| Crystal | Case | Theory | Bond length B-N (the shortest at the defect) [Å] |
|---|---|---|---|
| 2H-aluminum nitride | Li_Al-B_Al associate, C1 geometry, q = -2 | HSE06 at r2SCAN's lattice | 1.548 |